Computed values

Compound  System  Theory  Remark  Nuclear quadrupole coupling constant C_Q of ¹⁷O [MHz]  η (EFG)
amorphous InGaZnO4 of low density (5.24 g/cm³)  O atom (bonded to 2 Ga and 1 Zn; 3.43 Å from the defect) at an O vacancy (charge +2; the missing O was bonded to 1 In and 2 Zn; nearest metals Zn at 2.2 Å, In at 2.4 Å, Zn at 3.0 Å, Ga at 3.1 Å and Ga at 3.2 Å)  r²SCAN  such values missed their lab check; a learned potential made the glass  6.19  0.26